Calculated properties

## Si(100)(2×1)-H, one H atop each dimer atom, etch step (*Si)2(*SiH)SiH + HF(g) + NH3(g) → (*Si)2(*SiH)SiF + H2(g) + NH3(g) (HF replacing H, with NH3 as the proton's relay), 1.18 nm² surface cell
r2SCAN+rVV10 results
remark: the saddle covers only a later part of the step
ω_imag at the TS, lower bound on its absolute value: 647 cm-1